Q: What does r2SCAN give for monoclinic NaLiLaYTe₄ (space group P2/m)?
A: The mean electronic relative permittivity is 6.807 and the long-wavelength refractive index (mean over directions) is 2.609.

Task: estimate the PBEsol result for tetragonal Rb₂MnCl₅Br (space group I4mm) (remark: doubtful).
Answer: mean electron effective mass 0.81 electron masses

Q: What does PBEsol give for orthorhombic Li₂BeS₂ (space group Ibam)?
A: The elastic Debye temperature is 483.2 K.

Task: estimate the r2SCAN result for cubic BaSrMgMoO₆ (space group F4̄3m) (at 10 GPa).
Answer: static dielectric constant 20.8

Task: estimate the HSE06 result for orthorhombic ZrRuRhZn (space group Pmmm) (remark: without LO-TO splitting).
Answer: highest zone-center phonon frequency 232 cm⁻¹

Q: What does r2SCAN give for hexagonal Zr₂PtPdSi₂ (space group P6̄m2) (remark: doubtful: it relaxed to a cell whose proportions differ from the given one's by over 8%)?
A: The lowest optical phonon at the zone centre (negative if imaginary) is -151.0 cm⁻¹.

Q: What does r2SCAN give for tetragonal TiGeO₄ (space group I4̄m2) (-3.6% biaxial strain in the (110) plane, other dimensions held)?
A: The lowest optical phonon at the zone centre (negative if imaginary) is 195.9 cm⁻¹, the mean electronic relative permittivity is 4.750 and the long-wavelength refractive index (mean over directions) is 2.179.

Q: What does r2SCAN give for NaIBr2 (space group R-3m)?
A: The static dielectric constant is 7.9.